| formula | system | theory | remark | ΔE‡ relative to the separated reactants [eV] | activation energy from the adsorbed state [eV] | inhibitor-induced shift in transition-state energy (inhibited minus uninhibited surface, each at its best site) [eV] | energy change of reaction from isolated reactants to adsorbed products [eV] |
|---|---|---|---|---|---|---|---|
| amorphous HfO₂ with 6.7×10¹⁴ OH/cm² | reaction Hf(NO3)4 → Hf(NO3)3* + NO3* at a full inhibitor layer of (dimethylamino)trimethylsilane (bound by SiMe3(NMe2) + H* → SiC3H9* + C2H7N; 2.5 per nm²), less one molecule per cell,, 1.19 nm² cell | rev-vdW-DF2//r2SCAN+rVV10 | not checked against measurements; one patch of a glass that a learned potential made | -1.39 | 0.26 | 0.36 | -1.65 |